DFT results

| Crystal | Case | Method | Remark | Minimum O–Ti interatomic distance [Å] |
|---|---|---|---|---|
| single O_Ti substitution 2.2 Å below the (100) surface of TiN | oxygen relaxes away from the ideal site | rev-vdW-DF2 | run without spin, though it may be magnetic | 2.14 |